Calculated properties

DFT (r2SCAN) gives MoAu2PtO6 (C2/c) a formation energy of -0.9 eV/atom.
AFQMC on cohesion (with the RPA's size correction) gives MoAl2O6 (C2) a cohesive energy by AFQMC of 5.91 eV per atom and a share of the cohesive energy that comes from correlation of 41 %.
DFT (r2SCAN) predicts that Cr3Al2C (P4132) has a formation energy of -0.1 eV/atom.
hybrid DFT (HSE06) predicts that Fe2O5As (C2/c) has a calculated band gap of 1.2 eV.